Crystal; Symmetry; Case; Method; Remark; Defect formation energy [eV]
MgCd₂SeTe₂; #5; neutral point defect Va_Mg, relative to the pure elements, supercell of 24 atoms; MS0; doubtful: it includes the strain energy of another functional's geometry; 3.39
Mg₂Cd₃ZnTe₆; #115; neutral point defect Va_Mg, relative to the pure elements, supercell of 24 atoms; SevenNet-l3i5 (machine-learned potential); -; 2.56
Cs2AcLaS4; P2/m; neutral Ac vacancy, 32-atom cell, from the pure elements; DFT-PBEsol; -; 10.10
PtGeTe; #198; neutral point defect Va_Ge, relative to the pure elements, supercell of 24 atoms; r2SCAN+SOC; doubtful: it includes the strain energy of another functional's geometry; 2.45
Mg₃Sc₆O; #166; neutral point defect Sc_Mg, relative to the pure elements, supercell of 40 atoms; DFT-HSE06; doubtful: it includes the strain energy of another functional's geometry; -0.15
Rb₂Cd₂SSe₂; #12; neutral point defect S_Se, relative to the pure elements, supercell of 28 atoms; DFT-HSE06; doubtful: it includes the strain energy of another functional's geometry; 0.14
YPd₈Cu₄; #12; neutral point defect Va_Pd (14-fold site), relative to the pure elements, supercell of 26 atoms; AM05; doubtful: it includes the strain energy of another functional's geometry; 1.68
Ga5PSb4; I-4; neutral Sb-on-P antisite, 40-atom cell, from the pure elements; PET-OMat-S (machine-learned potential); -; 0.54
Pd3Cu3Sn2; Pmm2; neutral Pd-on-Cu antisite (site 1 of 2), 32-atom cell, from the pure elements; PET-MAD-S 1.6 (machine-learned potential); -; -0.68
Mg₃PdCu; #63; neutral point defect Mg_Cu, relative to the pure elements, supercell of 30 atoms; OFR2; doubtful: it includes the strain energy of another functional's geometry; 0.10
Zr₄NbCN₄; #166; neutral point defect Va_Zr (next to 6 N), relative to the pure elements, supercell of 30 atoms; DFT-HSE06; doubtful: it includes the strain energy of another functional's geometry; 2.86
BaPdP; #187; neutral point defect Baᵢ, relative to the pure elements, supercell of 24 atoms; SevenNet-l3i5 (machine-learned potential); -; 2.67
ordered GaTe₀.₅Se₀.₃₇₅S₀.₁₂₅; #1; neutral point defect Va_Te (site 1 of 4), relative to the pure elements, supercell of 32 atoms; HSE06+D3(BJ); doubtful: it includes the strain energy of another functional's geometry; 3.11
ordered ZnS₀.₁Te₀.₉; #1; neutral point defect Va_Te (site 6 of 9), relative to the pure elements, supercell of 40 atoms; DFT-r2SCAN; -; 3.25
MgTiTa₂O₈; #5; neutral point defect Va_Ta (6-fold site), relative to the pure elements, supercell of 24 atoms; DFT-r2SCAN; -; 16.95
La5Sn3Br; P63/mcm; neutral La vacancy (7-fold site), 36-atom cell, from the pure elements; DFT-HSE06; doubtful: it includes the strain energy of another functional's geometry; 2.37
Nb₂CrFe₃; #166; neutral point defect Va_Fe, relative to the pure elements, supercell of 24 atoms; PET-OMat-S (machine-learned potential); -; 1.96
Ge5Si7C4; P1; neutral Ge vacancy (site 4 of 5), 32-atom cell, from the pure elements; DFT-PBEsol; doubtful: a label or description may not fit the structure that was computed; -0.29
MgHgZnS₃; #156; neutral point defect Znᵢ, relative to the pure elements, supercell of 48 atoms; r2SCAN+D3(BJ); -; 1.22
RbMnCl₂Br; #140; neutral point defect Va_Mn, relative to the pure elements, supercell of 40 atoms; DFT (LDA); doubtful: it includes the strain energy of another functional's geometry; 1.80
Mg₃Cd₂HgTe₆; #8; neutral point defect Va_Te (site 3 of 6), relative to the pure elements, supercell of 36 atoms; N12; -; 1.79
M'-type LuTaO₄; -; neutral point defect Va_Ta, relative to the pure elements, supercell of 24 atoms; SevenNet-l3i5 (machine-learned potential); -; 17.37
MgZn3SeTe3; Pmm2; neutral Mg interstitial, 32-atom cell, from the pure elements; DFT-HSE06; -; 1.25
Cu₄InSb; #216; neutral point defect Sb_Cu, relative to the pure elements, supercell of 24 atoms; DFT-PBEsol; doubtful; 1.11